[r2SCAN] spinel tricobalt tetrasulfide, arsenic interstitial defect: net cell magnetic moment change ΔM for one added As atom = 1.02 μ_B
[r2SCAN] AlRuO₄ (space group P2₁/c, no. 14), arsenic interstitial defect: net cell magnetic moment change ΔM for one added As atom = 1 μ_B